Simulation summary

Q: What does r2SCAN on r2SCAN+rVV10 geometries give for a surface Al atom (bonded to 5 O; 1.5 Å below the adsorbate-free surface's top heavy atom) beside intact adsorbed BCl3 on clean (0001)-oriented α-Al2O3 surface (areal coverage of 0.73 per square nanometer) (remark: at best metastable, as a reacted form is lower; a bond of the surface opens)?
A: The ground-state QTAIM charge of Al is 2.50 e and the Bader charge of Al with the core hole (hole charge included) is 2.96 e.